DFT results

amorphous In-Ga-Zn oxide (In:Ga:Zn = 1:3:6), O atom (bonded to 1 In, 1 Ga and 1 Zn; 3.75 Å from the defect) at interstitial H (charge -1; as a hydroxyl; nearest metals Zn at 2.5 Å, Zn at 2.6 Å, In at 2.7 Å, In at 2.8 Å and In at 3.1 Å) | DFT (r2SCAN) (remark: not checked against measurements; a learned potential made the glass; metals trap two of the electrons, and in HSE06 such forms are almost never as stable as charge +1; without the cell's charged background, about 0.2 eV higher per unit of positive charge; with the core hole its sign may differ) | initial-state chemical shift of the O 1s binding energy from its mean in the defect-free film 0.07 eV | initial-state O 1s core-level binding energy shift relative to the same atom in the defect-free structure 0.45 eV
amorphous phase of In-Ga-Zn-O with 3:2:1 cation stoichiometry, O atom (bonded to 3 In; 3.25 Å from the defect) at interstitial H (charge +1; as a hydroxyl; nearest metals Ga at 2.5 Å, In at 2.6 Å, In at 2.8 Å, In at 3.1 Å and In at 3.3 Å) | DFT (r2SCAN) (remark: not checked against measurements; a learned potential made the glass; without the cell's charged background, about 0.2 eV higher per unit of positive charge; with the core hole its sign may differ) | initial-state chemical shift of the O 1s binding energy from its mean in the defect-free film 0.00 eV | initial-state O 1s core-level binding energy shift relative to the same atom in the defect-free structure 0.14 eV